HSE gives CsGdMo2O8 in P2/c a calculated direct band gap of 5.05 eV.

r²SCAN+rVV10 gives C17H23NO4 in P1 a calculated direct band gap of 4.18 eV.

HSE gives SrHf(BO3)2 in R-3 a calculated direct band gap of 7.17 eV, a calculated band gap with SOC of 7.07 eV and a calculated lowest direct energy gap with spin–orbit effects of 7.15 eV.

HSE gives GdInBr6 in C2 a calculated direct band gap of 3.70 eV.